{"compound": "Sr2Ir2CuSi3", "space_group": "Amm2", "system": "neutral Si-on-Cu antisite, 32-atom cell", "method": "DFT-r2SCAN", "avg. 1NN radial relaxation around the defect (+ outward, − inward) [angstrom]": 0.003, "max. displacement of host atoms [angstrom]": 0.041}